Calculated properties

## Ca3InSb2N in Immm, #71
HSE results
computed electronic band gap: 0.0 eV